Task: estimate the GGA-PBEsol result for Ti substituting for Sn in rock-salt SnTe (space group Fm-3m) (1 in 16).
Answer: total spin moment per cell 1.963 μ_B and maximum spin magnetic moment on a single atom 1.363 μ_B

Task: estimate the mBEEF result for the neutral Hg vacancy (V_{Hg}) in CuHgF5 (space group P-1, No. 2) (28-atom simulation cell).
Answer: total spin moment per cell 0.000 μ_B and maximum spin magnetic moment on a single atom 1.062 μ_B

Q: What does PBEsol+SOC give for Fe at the Cu position (Fe_{Cu}) in chalcopyrite copper gallium sulfide (substituted fraction x = 1/8)?
A: The total spin moment per cell is 2.998 μ_B, the maximum spin magnetic moment on a single atom is 2.594 μ_B and the largest orbital moment magnitude on any atom is 0.108 μ_B.

Q: What does B1WC give for neutral antisite At on the Sr sublattice (At_{Sr}) in Sr2PAt (space group R-3m, No. 166) (28-atom simulation cell)?
A: The total spin moment per cell is 1 μ_B and the maximum spin magnetic moment on a single atom is 0.200 μ_B.